formula & space group & case & theory & work function [eV] \\
\hline
Ru$_{2}$NiCuAl$_{4}$ & I4mm, tetragonal & (100) slab, 10.0 Å film & DFT-PBEsol & 4.93 \\
ZrAgAl & P6$_{3}$/mmc, hexagonal & (11-20) slab, 9.1 Å film & DFT-HSE06 & 4.28 \\
TaVN & P3m1 & (11-20) surface, 6.0 Å film & DFT-PBEsol & 3.72 \\
Ba$_{2}$Sc$_{2}$Sb$_{2}$P & I4/mmm, tetragonal & (100) slab, 4.9 Å film & DFT-PBEsol & 2.38 \\
TiSn$_{2}$ & Fddd, orthorhombic & (010) slab, 9.7 Å film & GAM & 3.77 \\
Sr$_{2}$Au$_{2}$Sb & Immm, orthorhombic & (010) slab, 9.9 Å film & mBEEF & 3.70 \\
Mg$_{2}$RhSi & P6$_{3}$/mmc, hexagonal & (11-20) slab, 10.4 Å film & r2SCAN+rVV10 & 4.32 \\
Ca$_{3}$Pd & - & (010)-cut slab, about 10 Å thick & TASK & 2.43 \\
HfGe$_{2}$ (hafnium digermanide) & P6$_{2}$22, hexagonal & (0001) slab, 7.0 Å film & DFT-r2SCAN & 3.79 \\
Nb$_{4}$InB$_{2}$P & P-6m2, hexagonal & (11-20) slab, 4.9 Å film & DFT-PBEsol & 4.10 \\
CoVS$_{3}$ & P2$_{1}$/m, monoclinic & (100) slab, 11.6 Å film & DFT-r2SCAN & 5.81 \\
Ag$_{9}$Cu & P4/m, tetragonal & (110) slab, 18.0 Å film & r2SCAN+D3(BJ)-ATM+SOC & 4.02 \\